| formula | system | functional | remark | result |
|---|---|---|---|---|
| 4H-SiC | Be_C defect, on the quasi-cubic site of C, net spin 2 μB at charge 0 and 1 μB at charge -1 | r2SCAN | the same atoms are lower as another defect; the spin is unsure; such barriers missed their lab check, and real ones can be far lower | nonradiative electron capture barrier in the Marcus approximation, charge state 0 before capture 0.48 eV; Marcus activation energy for hole capture by the defect in charge state -1 0.50 eV |
| baddeleyite-type HfO₂ | Fᵢ defect, net spin 1 μB at charge 0 and 0 μB at charge -1, in a metastable form at charge -1 | r2SCAN | from an extrapolated curve; such barriers missed their lab check, and real ones can be far lower | nonradiative electron capture barrier in the Marcus approximation, charge state 0 before capture 0.75 eV |